Simulation summary

When electron-attachment-induced C2H4 loss from gas-phase ZnCl2(C2H4) giving ZnCl2⁻ is calculated with B2GP-PLYP-D3(BJ)//ωB97X-D3(BJ) (remark: not checked against measurements), the thermochemical threshold Eth(0 K) is -0.75 eV.
We ran binary-encounter-Bethe (BEB) theory on Hartree-Fock orbitals with an ωB97M-V threshold on gaseous AlH2(NH3) (name: amminedihydridoaluminium) (remark: not checked against measurements) and found that its Maxwellian electron-impact ionization rate coefficient at Te = 2 eV is 1.6e-15 m³/s, its Maxwellian electron-impact ionization rate coefficient at Te = 3 eV is 6.6e-15 m³/s, its Maxwellian electron-impact ionization rate coefficient at Te = 5 eV is 2.4e-14 m³/s and its Maxwellian electron-impact ionization rate coefficient at Te = 10 eV is 8.2e-14 m³/s.
When the removal of one surface atom as H2O(g) on hydroxylated rutile SnO2(110), with 4.7 terminal OH and 4.7 bridging OH per nm², after adsorbing 0.8 HCl per nm² (in-plane supercell area: 1.29 nm2) is calculated with rev-vdW-DF2//r²SCAN+rVV10 (remark: not checked against measurements; an upper bound; sensitive to the slab's thickness), the lowest removal energy found among the sites, with any ligands supplied by the surface is 0.60 eV.
When vacancy-compensated La-doped Pca2₁ HfO2, La on 6.25% of cation sites and vacancies on 1.56% of O sites ((111) film, biaxial strain ε = +1%, one quasi-random cation arrangement in a Hf30La2O63 cell) is calculated with r²SCAN+rVV10, the Born effective charge Z* of La (average) is 4.28 e, the Born effective charge Z* of Hf (average) is 5.18 e and the Born effective charge Z* of O (average) is -2.60 e.
We ran rev-vdW-DF2 on the reaction Ir(CH2CHCHCH2)Cp(g) + 7/2 H2(g) → Ir(s) + 9/2 C2H4(g) (remark: this method missed its lab check, putting depositions too far uphill) and found that its reaction energy from total electronic energies is -0.81 eV, its Gibbs free energy of reaction at 200 °C and 1 bar partial pressure of each gas is -1.05 eV, its Gibbs free energy of reaction at 300 °C and 1 bar partial pressure of each gas is -1.19 eV and its Gibbs free energy of reaction at 400 °C and 1 bar partial pressure of each gas is -1.32 eV.
When heavily nitrogen-doped 3C-SiC (F-43m) with 1.56% silicon-site substitution (7.6×10²⁰ cm⁻³) (neutral dopant in a 3m configuration, repeated periodically, cell clamped at the dopant-free r2SCAN lattice, SO coupling ignored) is calculated with r2SCAN meta-GGA (remark: not checked against measurements; other states lie between the host-like edges), the calculated bandgap shift upon doping, measured between the host-like band edges is 0.061 eV.
When the gas-phase dissociative ionization e⁻ + HfCl2(NMe2)2 → HfCl(NMe2)2 + Cl⁺ + 2 e⁻ is calculated with PBE0-D3(BJ)//ωB97X-D3(BJ) (remark: not checked against measurements), the thermochemical threshold Eth(0 K) is 18.38 eV.
When an O atom (neighbours Zn at 2.04 Å (which has 4 O), In at 2.16 Å (5 O), In at 2.25 Å (5 O), In at 2.27 Å (6 O); 2.88 Å from the defect) at an O vacancy (charge 0; the missing O was bonded to 2 In and 2 Ga; nearest metals Ga at 1.5 Å, Ga at 1.9 Å, In at 2.4 Å, In at 2.5 Å and Zn at 3.5 Å) in amorphous indium gallium zinc oxide with an atomic ratio of In:Ga:Zn = 4:2:3 (broadened by 1 eV, energy scale aligned to the experimental peak of ZnO) is calculated with r²SCAN with a full core hole (remark: not checked against measurements; a learned potential made the glass; it may ionize in a larger cell), the cross section at the 1st of 2 maxima in the O K-edge NEXAFS spectrum is 1.20 Mb and the σ_abs at O K-edge peak 2 of 2 is 0.64 Mb.